Calculated properties

* tetragonal HfCuSn (P4/nmm, #129), Zr incorporated on the Hf sublattice, 1 of 8 replaced: PBEsol substitutional energy -0.4 eV
* 1T-HfS2 (P-3m1), Gd substituting for Hf, 1 in 9: r2SCAN+D3(BJ) substitutional energy 0.9 eV
* tetragonal Np₂Pd₂In (P4/mbm, #127), Ga incorporated on the In sublattice, 1 of 6 replaced: HSE06 (remark: not the ground state; doubtful: it includes the strain energy of another functional's geometry) substitutional energy -0.8 eV
* monoclinic ordered Cd₀.₂Hg₀.₈Te (Cm, #8), In incorporated on the Hg sublattice (site 2 of 2), 1 of 12 replaced: optB86b-vdW (remark: doubtful: it includes the strain energy of another functional's geometry) substitutional energy -0.1 eV